Calculated properties

Formula & Space group & System & Method & Remark & Result \\
\hline
free-standing (001) slab of antipolar orthorhombic (Pbca) Hf$_{0.5}$Zr$_{0.5}$O$_2$ with 6 cation layers & - & indexed on a 10.0 × 5.2 × 5.1 Å cell, Hf and Zr in alternate planes, bare, doped with 2 La for Hf and 1 O vacancy per 53 Å² cell, dopants in the middle layers & r2SCAN+rVV10 & not checked against measurements; the doped film is only metastable & solution energy (taking up hexagonal La2O3 and giving off monoclinic HfO2) 0.441 eV per La; magnitude of the change on doping in the vacuum-level step 0.55 eV \\
isolated Fe adatom at a close-packed step edge of Pt(100) & - & - & transition-state theory on r2SCAN+rVV10 & this method missed its lab check on barriers; the prefactor is assumed, and may be tenfold off & rate per path of descending the step by exchange (25 °C) 1.9 s⁻¹; rate per path of descending the step by exchange (100 °C) 590 s⁻¹; rate per path of descending the step by exchange (250 °C) 420000 s⁻¹; rate per path of descending the step by exchange (400 °C) 1.6e+07 s⁻¹ \\
reaction Ir(EtCp)(chd)* + O* → Ir(chd)* + cyclo[C(CH2CH3)(O)CHCHCHCH]* on Ir(111) precovered with 5.0 O per nm² & - & 1.61 nm² cell, chd: 1,3-cyclohexadiene & harmonic transition-state theory on optB88-vdW//rev-vdW-DF2 & the same calculation in rev-vdW-DF2 missed its lab check on clean surfaces' barriers; an adsorbed state may be short-lived; the path may rise further; only an estimate, as no saddle converged; may be too fast, as any rise to the separated fragments isn't counted & log10 of the forward rate constant in s⁻¹ (200 °C, per site at unit coverages) -0.5; log10 of the forward rate constant in s⁻¹ (300 °C, per site at unit coverages) 1.6; log10 of the forward rate constant in s⁻¹ (400 °C, per site at unit coverages) 3.1 \\
bixbyite In$_2$O$_3$ & Ia$\bar{3}$ & W$_\text{In}$–Vac$_\text{In}$ pair, charge +1, spin 1/2, on the In site with 6 O at a mean 2.18 Å and the In site with 6 O at a mean 2.19 Å, about C1 symmetry, nucleus: O with 4 In at 2.16 to 2.22 Å, 2.66 Å from the atom with the most spin & HSE06 & this charge is never the stable one; the sign means little, as η is near 1 & quadrupole coupling eQVzz/h of ¹⁷O -1.39 MHz; field-gradient asymmetry η 0.92 \\
CdF$_2$ (bulk) & Fm-3m & etch reaction CdF2(s) + 2 C2H6(g) → Cd(C2H5)2(g) + 2 HF(g) & HSE06-D3(BJ)//r2SCAN+rVV10 & only r2SCAN+rVV10 has a lab check's verdict & overall reaction energy per atom removed 4.42 eV \\
amorphous In-Zn-O with In:Zn = 1:3 & - & Zn atom (bonded to 4 O at 1.95 to 2.01 Å), defect-free, quenched sample 7 & r²SCAN & such values missed their lab check; a learned potential made the glass; the sign means little, as η is near 1 & quadrupole coupling C_Q of ⁶⁷Zn -12.1 MHz; field-gradient asymmetry η 0.99 \\
Ta2C & P-3m1 & Rh migration by the vacancy mechanism, on Ta's site, paired with a vacancy of Ta & optB86b-vdW on r2SCAN geometries & not checked against measurements & solute-vacancy binding energy (positive if they attract) 0.57 eV \\
amorphous In-Ga-O with In:Ga = 1:5 & - & O atom (bonded to 2 In and 1 Ga; 3.55 Å from the defect) at interstitial H (charge +1; as a hydroxyl; nearest metals Ga at 2.4 Å, In at 2.6 Å, Ga at 2.7 Å, Ga at 2.9 Å and Ga at 3.0 Å) & r²SCAN & such values missed their lab check; a learned potential made the glass & quadrupole coupling C_Q of ¹⁷O 4.49 MHz; field-gradient asymmetry η 0.75 \\
the reaction HCOOH* → COOH* + H* on Ru(10-15) precovered with 5.9 C2H5 per nm² & - & 1.35 nm² cell & optB88-vdW//rev-vdW-DF2 & not checked against measurements; the layer rearranges into a higher form than its reference, and a lower one may exist; the layer rearranges into a lower form than its reference; the layer has a lower arrangement that the search missed; the search may have missed a lower arrangement of the layer & reaction energy (each species adsorbed separately) -0.67 eV \\
(100) surface of Si$_{0.5}$Ge$_{0.5}$ in the 2×1 reconstruction with one Cl at each end of every dimer & - & etch step (*Ge)GeCl3 + Cl2(g) → *GeCl + GeCl4(g) (Cl2 breaking the last Ge-Ge back bond; once the site has reacted with 2 Cl2), at the Ge that starts bonded to Cl at 2.17, Cl at 2.17, Cl at 2.19 and Ge at 2.57 Å, whose 2.57 Å bond breaks, 1.22 nm² cell & r2SCAN+rVV10 & includes the strain of a crowded layer; its k-points omit Γ, so the gap may be too wide; may include the relief of strain in an etched pit; one random arrangement of the alloy & highest occupied level of the slab (after the step, with any gaseous product gone, relative to vacuum) -6.30 eV; lowest unoccupied level of the slab (after the step, with any gaseous product gone, relative to vacuum) -4.82 eV \\
3C-SiC & - & C$_\text{Si}$–P$_\text{Si}$ pair, 3C polytype, charge +1, Cs symmetry, local vibrational mode: the 2nd highest of 6, mostly of atoms other than the defect's C and P, in a phonon gap & HSE06 at r2SCAN's lattice & its lab check passed, but had no case like this & harmonic wavenumber 731 cm-1 \\
protolysis of Hf(N(CH$_3$)$_2$)4 by CH$_3$OH in the gas phase, giving Hf(N(CH$_3$)$_2$)3(CH$_3$O) and HN(CH$_3$)$_2$ & - & - & transition-state theory with Eckart tunneling on PBE0-D3(BJ)//ωB97X-D3(BJ) & the same calculation in ωB97M-V missed its lab check on rates; overstated, as the saddle lies below the reactants & log10 of the rate constant in cm³ molecule⁻¹ s⁻¹ (100 °C, high-pressure limit) -10.0; log10 of the rate constant in cm³ molecule⁻¹ s⁻¹ (200 °C, high-pressure limit) -11.0; log10 of the rate constant in cm³ molecule⁻¹ s⁻¹ (300 °C, high-pressure limit) -11.6; log10 of the rate constant in cm³ molecule⁻¹ s⁻¹ (400 °C, high-pressure limit) -12.0 \\